crystal  space group  functional  volume per atom [Å³/atom]
TcGe2  I4/mmm  r2SCAN meta-GGA  14.7